Simulation summary

* amorphous SiO₂ surface model (OH coverage = 4.1 nm⁻²), band of the antisymmetric Si-O stretch of O bonded to two Si (one mode per cell) at the reacting site before the step O-H* + O-Si(nPr)Cl2* → (O)2Si(nPr)Cl* + HCl (earlier: Si(nPr)Cl3 binds at O-H and loses Cl as HCl), 1.5 nm² cell: PBEsol (remark: one small patch, and a learned potential made the glass) avg. bond length (stretching bonds) 1.642 Å
* hydroxylated monoclinic HfO₂(-111) slab carrying 2.3 bridging and 2.3 terminal OH groups per square nanometer, band of the C-C stretch of CH bonded to two C and Ru (the lower in wavenumber of 2 such; one mode per cell) at the reacting site after the step O-H* + RuCp2 → O-Ru(C5H5)* + CpH, 1.3 nm² cell: r2SCAN+rVV10 (remark: the product may have lower forms) avg. bond length (stretching bonds) 1.432 Å, longitudinal interatomic force constant (Cartesian IFC) of the bond 27.8 eV/Å², relative weight of the specified vibration in the band 80 %
* β-Si₃N₄(0001) with NH₂ and NH coverages of 6.0 and 6.0 nm⁻², band of the N-H stretch of weakly hydrogen-bonded NH bonded to two Si (one mode per cell) at the reacting site before the step N-HfCl3* + N2H4 → N-HfCl2(NHNH2)* + HCl (earlier: HfCl4 binds at N-H and loses Cl as HCl), 1.5 nm² cell: r2SCAN+rVV10 avg. bond length (stretching bonds) 1.023 Å, longitudinal interatomic force constant (Cartesian IFC) of the bond 37.6 eV/Å², dHB(H···N) 2.26 Å
* pristine Ru(0001), band of the antisymmetric N-C stretch of CH3 bonded to N (mixed with the rock of CH3 bonded to N; one mode per cell) at the reacting site after the step SiMe3* → SiMe2* + Me* (earlier: SiMe3(NMe2) dissociates at its bond to NMe2), 1.0 nm² cell: PBEsol (remark: the product may have lower forms) avg. bond length (stretching bonds) 1.456 Å